Simulation summary

The band of the wag of CH2 bonded to two C (one mode per cell) at the reacting site after the step Si-H* + Si(nPr)Cl3 → Si-Si(nPr)Cl2* + HCl on Si(100)-(2×1), with one H on each dimer atom (1.2 nm² cell) was studied in r²SCAN+rVV10 (remark: not checked against measurements; this method's intensities are noisy on Si and Ge, and weak ones by twofold or more; the product may have lower forms), where its infrared intensity (per cell, field normal to the surface) equals 0.3 km/mol. Within r²SCAN+rVV10, the band of the O-H stretch of OH bonded to Si (2 modes per cell) at the reacting site before the step O-H* + SiH2I2 → O-SiH2I* + HI on amorphous SiO$_2$ with 4.1 OH/nm² (1.5 nm² cell) (remark: not checked against measurements; one small patch, and a learned potential made the glass) is found to have an infrared intensity (per cell, field normal to the surface) of 65 km/mol.